{"compound": "zircon-type LuVO4", "space_group": "I41/amd, tetragonal", "system": "hole-type charge carriers", "method": "HSE06 + SOC", "Seebeck coefficient α for a doping density of 1e+18/cm³ at 300 K [uV/K]": 715, "Seebeck coefficient α for a doping density of 1e+19/cm³ at 300 K [uV/K]": 517, "Seebeck coefficient α for a doping density of 1e+20/cm³ at 300 K [uV/K]": 320, "Seebeck coefficient α for a doping density of 1e+21/cm³ at 300 K [uV/K]": 140}
{"compound": "TlHoSe2", "space_group": "R-3m, rhombohedral", "system": "conduction-band electrons", "method": "DFT-HSE06", "Seebeck coefficient α for a doping density of 1e+18/cm³ at 300 K [uV/K]": -596, "Seebeck coefficient α for a doping density of 1e+19/cm³ at 300 K [uV/K]": -399, "Seebeck coefficient α for a doping density of 1e+20/cm³ at 300 K [uV/K]": -210, "Seebeck coefficient α for a doping density of 1e+21/cm³ at 300 K [uV/K]": -82}
{"compound": "Ge3As2Se6", "space_group": "R-3m, rhombohedral", "system": "hole-type charge carriers", "method": "HSE06 + SOC", "Seebeck coefficient α for a doping density of 1e+21/cm³ at 300 K [uV/K]": 53}
{"compound": "SC16 GaAs", "space_group": "Pa-3, cubic", "system": "hole-type charge carriers", "method": "HSE06 + SOC", "Seebeck coefficient α for a doping density of 1e+18/cm³ at 300 K [uV/K]": -29, "Seebeck coefficient α for a doping density of 1e+19/cm³ at 300 K [uV/K]": 182, "Seebeck coefficient α for a doping density of 1e+20/cm³ at 300 K [uV/K]": 82, "Seebeck coefficient α for a doping density of 1e+21/cm³ at 300 K [uV/K]": 28}